| crystal | space group | case | measured | method | remark | result |
|---|---|---|---|---|---|---|
| BiSbSe2Te | R3m | As substituting for Te, 14.3% As | - | PBE+D3(BJ) | - | lattice constant a 4.141 Å; lattice constant c 28.74 Å; mean distance from the doped site to its 6 nearest neighbours 3.001 Å; change in volume per atom -1.493 % |
| FeNiTlS2 | I-4m2 | - | - | PBEsol | not the ground state | lattice constant a 3.691 Å; lattice constant c 12.73 Å; density 7.334 g/cm³; mean distance to the nearest neighbour 2.421 Å; mean distance from S to its 4 nearest neighbours 2.208 Å |
| β-LiAl | Fd-3m, no. 227 | - | a = 6.37 Å (δ, cubic), density 1.725 g/cm³ (δ, cubic) | PBE | - | lattice constant a 6.366 Å; density 1.747 g/cm³; mean distance to the nearest neighbour 2.757 Å; shortest distance between two atoms 2.757 Å |
| Zr3Ti4NbN8 | Pm | - | - | PBE | - | lattice constant a 5.418 Å; lattice constant b 3.117 Å; lattice constant c 10.32 Å; β of the conventional cell 100.0 ° |